## tetragonal Zr4TiGa [P4/mmm]
HSE06 results
single-crystal elastic constant C33: 140.6 GPa
single-crystal elastic constant C44: 60.39 GPa
isotropic Poisson ratio (VRH): 0.308
longitudinal sound velocity vl (polycrystalline): 5.062 km/s
transverse elastic wave velocity in the polycrystal: 2.664 km/s
θD from the mean sound velocity: 322.0 K

## Tl4AsBi3 [P-43m]
PBEsol+D3 results
theoretical E_gap: 0.00 eV

## orthorhombic MgZn4SeTe4 [Imm2], ε_[001] = -2.4%, uniaxial
GGA-PBEsol results
remark: without LO-TO splitting
highest-frequency Γ mode without LO–TO splitting: 300 cm-1

## cubic ScNbRuFe [F-43m]
r²SCAN results
theoretical E_gap: 0.00 eV

## RuIr3 [Pmmm]
r2SCAN+SOC results
E_f: -0.03 eV atom⁻¹

## tetragonal Ag2LuGaSe4 [I-4]
PET-MAD-S 1.6 (machine-learned potential) results
bulk modulus: 50 GPa

## cubic PdZn2 [Fm-3m]
GGA-PBEsol results
E_f: -0.18 eV atom⁻¹

## tetragonal CuRh2Pt [I4/mmm]
r²SCAN results
remark: doubtful: the average over energy may be far from the value at the Fermi level itself, and can even change the other way
density of states N(E) averaged over approximately EF ± 0.2 eV: 0.991 states/eV per atom

## cubic HgNi [Pm-3m], -0.75% biaxial strain parallel to (001)
vdW-DF2 results
remark: without LO-TO splitting
highest-frequency Γ mode without LO–TO splitting: 130 cm-1

## tetragonal Cs2SeF2Cl4 [I4/mmm]
r²SCAN results
direction-averaged optical dielectric constant: 2.881
directionally averaged long-wavelength refractive index: 1.697
signed birefringence (nε − nω): -0.202

## triclinic Rb2AsPS4 [P1]
MACE-MPA-0 (machine-learned potential) results
bulk modulus: 12 GPa

## orthorhombic Ti2VSi2Ge [Cmmm]
GGA-PBEsol results
longitudinal sound velocity vl (polycrystalline): 6.321 km/s
transverse elastic wave velocity in the polycrystal: 3.087 km/s
θD from the mean sound velocity: 427.8 K